Computed values

With r2SCAN, we obtain for a neutral In-on-Y antisite in Y2Sc3InN6 [C2/m] (24-atom cell) an average outward displacement of the defect's nearest neighbors of -0.004 Å and a maximum atomic displacement in the host lattice of 0.058 Å.
Calculations on a (010)-oriented surface of ordered PtGe0.5Si0.5 [Pmc21] (12.0 Å thick layer) with MACE-MPA-0 (machine-learned potential) yield a surface formation energy of 1.54 J m-2.